DFT results

We ran r2SCAN meta-GGA on Pd4Si in Cmmm, orthorhombic and found that its volume per atom is 15 Å3/atom.